crystal  space group  theory  remark  excess enthalpy over a mechanical mixture of Imm2 Ga4AlPAs4 and Imm2 In4AlPAs4 [meV atom⁻¹]
monoclinic In2Ga2AlPAs4  Cm  LAK  doubtful: it includes the strain energy of another functional's geometry  12.50
InGa3AlPAs4  Cm  vdW-DF  doubtful: it includes the strain energy of another functional's geometry  8.88
monoclinic In3GaAlPAs4  Cm  DFT (PBEsol)  -  5.4